Calculations on WZrSb2Cl2 (P-6m2, No. 187) with rev-vdW-DF2 yield a volume of 22.7 Å³/atom. With PBE, we obtain for ordered Ge0.375Si0.625 (Cm, No. 8) (4 GPa) a theoretical smallest direct gap of 0.545 eV. In experiments on Fe0.5Ni0.5 (alloy, Fm-3m), the ordered moment is 2.54 μB (single crystal, for Fe, 300 K, disordered, neutron scattering). Calculations on L10 NiFe (P4/mmm) with PBEsol yield a density of states within about 0.2 eV of the Fermi level of 0.636 states/eV per atom, a mean Fermi velocity of 4.566 10⁵ m/s, a spin polarisation near the Fermi level of -31.91 % and a largest spin moment on one atom of 2.535 μB. With PBE, we obtain for the tin lead silicide Sn2Pb3Si3 (R3m, No. 160) a density of states within about 0.2 eV of the Fermi level of 0.414 states/eV per atom. With MACE-MPA-0 (machine-learned potential), we obtain for the niobium arsenide NbAs (I41md, No. 109) (at the lattice parameters of NbP) a shear modulus (Hill average) of 130.5 GPa, a Young's modulus (Hill average) of 347.6 GPa, an elastic constant C11 of 549.7 GPa, an elastic constant C12 of 312.9 GPa, an elastic constant C13 of 267.7 GPa and an elastic constant C33 of 385.8 GPa. Calculations on La3ScN (Pm-3m) with MACE-MPA-0 (machine-learned potential) yield a shear modulus (Hill average) of 29.99 GPa, a Young's modulus (Hill average) of 74.79 GPa, an elastic constant C11 of 79.05 GPa, an elastic constant C12 of 34.39 GPa and an elastic constant C44 of 36.53 GPa. With vdW-DF-C09, we obtain for LuGe2TaO6 (Fm-3m, No. 225) a hole mass (harmonic mean over directions) of 0.976 m_e. With MACE-MPA-0 (machine-learned potential), we obtain for the tungsten hafnium silicide W3HfSi5 (Cm, No. 8) an energy of formation of -0.26 eV/atom. Calculations on the titanium molybdenum nitride TiMoN2 (Pmm2, No. 25) with PBEsol yield a volume of 9.6 Å³/atom. Calculations on BN (P63/mmc, No. 194) ((0001)-plane biaxial strain: +1%, cell clamped out of plane) with rVV10 yield a mean electron mass of 0.55 m_e. With PBE, we obtain for tetragonal MoO2 (-2% [110] uniaxial strain) a net moment of 0.66 μB/atom. With r2SCAN, we obtain for the hafnium tantalum molybdenum carbide HfTa2MoC4 (R3m, No. 160) (-1.5% [1-100] uniaxial strain) a mean transverse strain of 0.363 %.